First-principles data

1. Ag2Au2Ti7Zr [I4mm]: r2SCAN meta-GGA density ρ 8.155 g/cc, avg. NN distance r_NN 2.837 Å, a 4.277 Å, length of lattice vector c 23.06 Å, mean Zr–neighbor distance (12 nearest neighbors) 2.971 Å, mean Ti–neighbor distance (12 nearest neighbors) 2.914 Å
2. K2NiF4-type Ca2O4Si [I4/mmm], gold incorporated on the calcium sublattice (Au_{Ca}), 1 in 10: r2SCAN+rVV10 (remark: doubtful: it includes the strain energy of another functional's geometry) substitutional energy 8.96 eV
3. Ag7Cu2 (001) [P-1], 12.0 Å film: MACE-MPA-0 (machine-learned potential) surface formation energy 0.96 J/m2
4. Mo2TaW2 (0001) [R-3m], 9.1 Å film: HSE06 hybrid DFT electron work function 4.16 eV
5. HfNiRh4Zn2 [P4/mmm]: r2SCAN meta-GGA a 4.289 Å, length of lattice vector c 6.079 Å
6. As4CdGePbZn [I-4]: PET-OMAD-S (machine-learned potential) heat of formation 0.01 eV/atom
7. Mo2S5Se3Ta2 [P3m1], neutral missing selenium atom (v_{Se}) (site 2 of 3), 48-atom cell: MVS (remark: doubtful: the cells may differ in a second way, such as a distortion that only some of them made, so their differences needn't come from the stated change) near-Fermi-level density of states (DOS, window half-width ≈ 0.4 eV) 0.379 states/eV per atom
8. Cl5Cs2MoO (100) [I4mm], 14.3 Å film: HSE06 hybrid DFT largest local magnetic moment (spin contribution) 0.484 μB
9. Bi4MgO8 [P-1], neutral missing bismuth atom (v_{Bi}) (site 1 of 3), 26-atom cell, from the pure elements: PET-OMat-S (machine-learned potential) E_f 5.63 eV
10. BiCl6Li2Rb (11-20) [R-3], 9.9 Å film: DFT-LDA (remark: doubtful: the cell's symmetry or starting geometry may have kept it from a lower structure) EA 4.00 eV
11. As2S2Ti7 [Imm2], neutral missing sulfur atom (v_{S}), 33-atom cell: DFT-LDA near-Fermi-level density of states (DOS, window half-width ≈ 0.4 eV) 0.814 states/eV per atom
12. CFSr [C2/m]: HSEsol computed bandgap 4.93 eV
13. monoclinic HfO2 (100), 15.1 Å film: mBEEF (remark: doubtful: it includes the strain energy of another functional's geometry) surface formation energy 1.69 J/m2
14. PdSe2 [Pbca], beryllium incorporated on the palladium sublattice (Be_{Pd}), 1 in 8: PET-MAD-S 1.6 (machine-learned potential) substitutional energy 0.26 eV
15. Co2LaY (010) [Amm2], 10.0 Å film: WC near-Fermi-level density of states (DOS, window half-width ≈ 0.2 eV) 1.103 states/eV per atom
16. V4W5 [C2/m], (010) surface, 6.5 Å film: r2SCAN meta-GGA avg. NN distance r_NN 2.620 Å, film thickness (nucleus to nucleus) 4.307 Å, minimum nearest-neighbour distance 2.598 Å
17. CaPt5Y4 (101) [P4/mmm], 6.8 Å film: HSE06 hybrid DFT (remark: doubtful: it includes the strain energy of another functional's geometry) surface formation energy 1.41 J/m2
18. LaY5As6 [C2/m]: r2SCAN meta-GGA heat of formation -1.83 eV/atom
19. Ag4CuLa5 (110) [P4/mmm], 5.2 Å film: DFT (PBEsol) electron work function 2.75 eV
20. AlAs2In3P2 [C2], neutral aluminum-on-arsenic antisite defect (Al_{As}), 32-atom cell, from the pure elements: DFT (PBEsol) (remark: doubtful) E_f 2.59 eV
21. LiO8W2Y [P2/c], neutral missing lithium atom (v_{Li}), 48-atom cell: r2SCAN meta-GGA average outward displacement of the defect's nearest neighbors 0.138 Å, largest host-atom relaxation distance 0.226 Å
22. RhSbV (110) [F-43m], 4.2 Å film: DFT-LDA E_vac − E_VBM 4.44 eV
23. Sc3MoO6 [R-3], Hf substituting for Sc, 1 in 12: r2SCAN+D3(BJ)-ATM M_tot per cell 11 μB, largest local magnetic moment (spin contribution) 1.879 μB
24. Al3B2InP6 [P3m1]: r2SCANh computed max. energy gap near E_F 0.304 eV, computed energy gap between occupied and unoccupied states 0.304 eV